DFT results

We ran DFT-PBEsol on hexagonal LaPdAs in P6_3/mmc, hexagonal and found that its formation energy is -1.3 eV per atom.
We ran optB88-vdW on Mg2CdZnO4 in Pmmm and found that its mean electron effective mass is 0.21 electron masses.
We ran DFT-PBEsol on monoclinic SrCa2Ni3Si6 in C2/m, monoclinic and found that its formation energy is -0.6 eV per atom.
When orthorhombic yttrium(III) selenide in Fddd, orthorhombic is calculated with DFT-PBEsol, the calculated band gap is 1.1 eV.